Within VASP (r2SCAN), GaP with 2×10¹³ cm⁻³ Mg at +0.6% strain is found to have an impurity binding energy of 44.4 meV and a freeze-out temperature T<sub>f</sub> of 53.9 K. silicon doped with 1×10¹⁶ cm⁻³ boron and strained by +0.35% was studied in VASP (PBEsol), where its impurity binding energy equals 35.6 meV, its RMS radius equals 2.98 nm and its freeze-out temperature T<sub>f</sub> equals 95.8 K. Hg-doped GaAs (1.5×10¹⁴ cm⁻³) under +0.6% strain was studied in effective-mass theory with HSE06 parameters and dopant level, where its impurity binding energy equals 30.4 meV and its RMS radius equals 3.17 nm. Within VASP (PBEsol), Si with 3×10¹³ cm⁻³ Sb at −0.025% strain is found to have an impurity binding energy of 35.9 meV, an RMS radius of 3.11 nm and a freeze-out temperature T<sub>f</sub> of 41.5 K.